Calculated properties

| Compound | Case | Method | Remark | Result |
|---|---|---|---|---|
| Si(111), with one H on each top Si atom, after adsorbing 0.9 HF per nm² | 1.15 nm² cell | r2SCAN+rVV10 | a rebuilt layer, which a real surface needn't reach; this method missed its lab check on level shifts | HOMO level of the slab relative to vacuum -5.32 eV; CBM of the slab vs. vacuum -3.98 eV |
| elementary step CH3CN* + O* → CH2CN* + OH* on Co(0001) | - | harmonic transition-state theory on RPBE//rev-vdW-DF2 | - | base-10 logarithm of the per-site forward rate constant in s⁻¹ at 200 °C and unit coverages -0.7; base-10 logarithm of the per-site forward rate constant in s⁻¹ at 300 °C and unit coverages 1.7; base-10 logarithm of the per-site forward rate constant in s⁻¹ at 400 °C and unit coverages 3.3; 300 °C reverse rate constant per site at unit coverages, log10(k/s⁻¹) 7.9 |